PBEsol run on MoC, (10-10) film, about 8 Å thick finished: WF = 4.65 eV
PBE run on delta-tungsten mononitride(11-20) slab (P-6m2), 8.6 Å slab finished: WF = 4.48 eV [experiment: WN (phase not stated): work function = 5 eV (capacitor top electrode material)]
r²SCAN run on IrCu (R-3m), (11-20) surface, 6.7 Å film finished: WF = 4.70 eV
PBEsol run on bcc tungsten(111) slab, 3.6 Å slab finished: WF = 4.34 eV [experiment: work function = 4.46 eV (single crystal, (111) face, field emission)]